| Crystal | Symmetry | System | Theory | Remark | Result |
|---|---|---|---|---|---|
| Pt4S3Se4Te | Pm | 2D slab, 1-layer | LDA | doubtful: it includes the strain energy of another functional's geometry | formation energy -0.33 eV/atom |
| GeSiO4 | Cmmm | - | HSE06@PBE | - | theoretical band gap 5.04 eV |
| InGaAs2 | P3m1 | - | r2SCAN | - | formation energy -0.38 eV/atom |
| Al3InN4 | P-43m | - | PBE | - | volume 11.8 Å³/atom |
| rock-salt PbSe | - | (001)-oriented surface, film thickness 9.2 Å | PBEsol | - | surface energy 0.29 J/m2 |
| VCoNiSi6 | I4mm | - | PBE | - | lattice constant a 3.622 Å; lattice constant c 18.85 Å; density 4.527 g/cm³; mean distance to the nearest neighbour 2.342 Å; shortest distance between two atoms 2.281 Å |
| Cu2TlTe2 | I4/mmm | Mn_{Cu}, 1 out of 10 | r2SCAN | - | substitution energy -0.81 eV |
| NiFe | P-6m2 | (11-20)-oriented surface, film thickness 8.6 Å | optB88-vdW | doubtful: it includes the strain energy of another functional's geometry | surface energy 2.68 J/m2 |
| KHgAs | P63/mmc | - | mBJ | - | theoretical gap between filled and empty levels 0.000 eV |
| Cd2TiSnO6 | R3 | neutral V_{Cd} (site 1 of 2), 40-atom simulation cell | LAK | - | theoretical widest gap near the Fermi level 2.868 eV; theoretical gap between filled and empty levels 0.090 eV |
| Pb2SSe | R-3m | (11-20)-oriented surface, film thickness 4.3 Å | PBEsol | doubtful: it includes the strain energy of another functional's geometry | surface energy 0.35 J/m2 |
| WMo3N2 | Imm2 | (100)-oriented surface, film thickness 8.4 Å | PBEsol | - | mean distance to the nearest neighbour 2.061 Å; distance between the film's outermost nuclei 6.591 Å; shortest distance between two atoms 1.978 Å |